| formula | space group | case | functional | remark | result |
|---|---|---|---|---|---|
| Na₂Sn₂S₃(100) surface | I2₁3, no. 199 | - | r2SCAN+rVV10 | - | E_surf 0.52 J/m^2 |
| Ta2OF4 | Im-3m | - | r2SCAN meta-GGA | - | volume 12.4 A^3/atom |
| RhBO₃ | R3̄c, no. 167 | temperature: 300 | r2SCAN meta-GGA | - | phonon thermal conductivity κph in the direction where it is highest, from the Boltzmann equation with r2SCAN at 300 K 65.65 W/mK; Tr(κL)/3 of the isotopically pure material at 300 K (BTE, r2SCAN functional) 63.47 W/mK; 4ph scattering rate Γ_4ph normalised by the total rate for heat-carrying modes at 300 K (BTE with r2SCAN force constants) 3.0 %; phonon mean free path at 50% cumulative lattice thermal conductivity at 300 K (BTE, r2SCAN) 154.3 nm; a-axis lattice thermal conductivity at 300 K (r2SCAN, phonon BTE) 65.65 W/mK; BTE-calculated b-direction phonon thermal conductivity κph at 300 K in r2SCAN 65.65 W/mK |
| Na₁₂Sr₂Ca(CN₂)₉ | P3̄m1, no. 164 | - | r2SCAN, of the electrons alone, at long wavelengths | - | double refraction 0.033; refr. index 1.701 |
| Sc2TiB4N | R-3m | spin-orbit: if heavy | r2SCAN meta-GGA | - | r2SCAN square-wire resistivity ρ (w = 8 nm, T = 300 K, any SOC correction included) 29.7 micro-ohm cm |
| YNiAl₂(130) surface | Cmcm, no. 63 | spin-restricted | r2SCAN meta-GGA | - | electron work function 3.68 eV |
| Sc₂IrIn | Fm3̄m, no. 225 | - | r2SCAN+rVV10 | - | total magnetic moment per atom 0.00 Bohr magnetons per atom |
| Ca2Sc4SiSe5 | P2/m | (11-2) surface | r2SCAN meta-GGA | - | electron work function 2.95 eV |
| Ti₂W | P3̄m1, no. 164 | - | r2SCAN+rVV10 | - | density ρ 9.55 g/cm^3; decomposition energy ΔEd (compound minus competing phases) 51 meV/atom; atomization energy per atom 6.06 eV per atom; N(EF) 1.02 per eV per atom |
| PbNd₂S₄ | I4̄2d, no. 122 | - | HSE06 hybrid DFT | 4f moments left out | total magnetic moment per atom 0.00 Bohr magnetons per atom |
| Ba4Pd3Si20 | Pm-3n | - | Meep, on r2SCAN | - | WGP extinction ratio at 365 nm 40.6 dB; wire-grid transmittance T at λ = 365 nm 63 % |
| TlPbZrTaO₆(101) surface | Pmn2₁, no. 31 | - | r2SCAN meta-GGA | - | E_surf 0.82 J/m^2 |
| Y₅N₃S₂ | R3̄m, no. 166 | - | r2SCAN meta-GGA | - | heat of formation -2.08 eV per atom |
| LiAl₄O₅(OH)₃ | Pm, no. 6 | - | r2SCAN meta-GGA | - | density ρ 3.35 g/cm^3; decomposition energy ΔEd (compound minus competing phases) 40 meV/atom; atomization energy per atom 5.43 eV per atom |
| CaGeN₂ | R3̄m, no. 166 | - | r2SCAN+rVV10 | - | heat of formation -0.58 eV per atom |
| AgZn₃ | P6̄m2, no. 187 | - | r2SCAN meta-GGA | - | volume 15.0 A^3/atom |